DFT results

Within DD-PBE0 on HSE06 geometries, silver on the silicon site (AgSi) in 3C-SiC (3C polytype, charge +1, spin 1, about C3v symmetry) is found to have a combined contribution of all silver atoms to the net spin magnetisation of 0.28 electrons, a combined contribution of all carbon atoms to the net spin magnetisation of 1.59 electrons and a combined contribution of all silicon atoms to the net spin magnetisation of 0.13 electrons.